Calculated properties

non-crystalline Si3N4 with 4.3 surface NH2 and 4.3 surface NH per square nanometer, HfCl4 adsorbed on a full inhibitor layer of trichloro(propyl)silane (bound by Si(nPr)Cl3 + H* → SiC3H7Cl2* + HCl; 2.6 per nm²), 1.16 nm² cell | r²SCAN+rVV10 (remark: not checked against measurements; one patch of a glass that a learned potential made; the slab has a lower form) | E_ads of the molecule (negative = bound) -0.66 eV
rutile SnO2, interstitial C (C(i)) diffusion, path: the lowest for long-range travel along one line, charge +4 | HSE (remark: not checked against measurements) | barrier height for migration 0.86 eV
cyclo[CCHCHCHCHCH]* → cyclo[CCCHCHCHCH]* + H* on Si-terminated C54-TiSi2(111) | r²SCAN+rVV10//rev-vdW-DF2 (remark: not checked against measurements) | Δ_rE for separately adsorbed species -0.10 eV
ion-pair production in the gas phase (e + GaBr3(CO) → GaBr2(CO)⁺ + Br⁻ + e) | B2GP-PLYP-D3(BJ)//ωB97X-D3(BJ) (remark: not checked against measurements) | thermochemical threshold E_th(0 K) 7.64 eV
ordered Hf0.5Zr0.5O2 (Pc, monoclinic), Ga substitutional on Hf (Ga(Hf)), polar orthorhombic phase, Hf and Zr in alternate (001) planes, charge +1, spin 1, about C1 symmetry, nucleus: O with 2 Hf at 2.09 to 2.19 Å, 1 Zr at 2.24 Å and 1 O at 2.26 Å, 5.03 Å from the atom with the most spin | DD-PBE0 on HSE06 geometries (remark: a lower, rearranged state exists) | isotropic ¹⁷O hyperfine constant A_iso -27.7 MHz | anisotropic ¹⁷O hyperfine coupling constant b (A∥ = a + 2b) -30.5 MHz | C_Q(¹⁷O) -5.06 MHz | spin density integrated over the atom's Voronoi cell 0.374 electrons
LuNi4B (P6/mmm), (0001) top surface, current along [11-20], single crystal with fully diffuse surfaces | r²SCAN + a Boltzmann size-effect model (remark: not checked against measurements; its bulk resistivity comes from a calculation that missed its lab check) | square-wire resistivity at 295 K and 5 nm linewidth 61.0 μΩ·cm | square-wire resistivity at 295 K and 10 nm linewidth 44.1 μΩ·cm | square-wire resistivity at 295 K and 20 nm linewidth 35.2 μΩ·cm
CH3C(CH)NC(CH3)O adsorbed on the Cu (111) facet | RPBE//rev-vdW-DF2 (remark: the same calculation in rev-vdW-DF2 missed its lab check) | E_f (vs. CH4(g), NH3(g), H2O(g), H2(g)) 7.66 eV
non-crystalline InGaZnO4 formed by cooling at 270 kelvin per picosecond, Ga atom (bonded to 4 O; 2.63 Å from the defect) at an O vacancy (charge +2; the missing O was bonded to 1 In, 1 Ga and 2 Zn; nearest metals In at 2.4 Å, Zn at 2.4 Å, Ga at 2.6 Å, Zn at 3.0 Å and Zn at 3.2 Å) | HSE06 on r²SCAN geometries (remark: such values missed their lab check; a learned potential made the glass) | NQCC C_Q for Ga-71 -20.7 MHz